crystal  symmetry  theory  remark  top zone-centre optical mode [cm^-1]
AuPt4  No. 166  r²SCAN  without LO-TO splitting  178